First-principles data

AlPO4 [#70] by an optimally tuned hybrid (PBE-based) => calculated difference between the minimum direct gap and the fundamental gap with the optimally tuned hybrid functional 0.00 eV, short-range HFX fraction α_SR (tuned) 44.2 %, spread of the Wannier function used for tuning 3.32 Å²
ordered Sr0.25Ca0.75S [#221] by an optimally tuned hybrid (PBE-based, with a spin-orbit correction) => calculated difference between the minimum direct gap and the fundamental gap with the optimally tuned hybrid functional 0.00 eV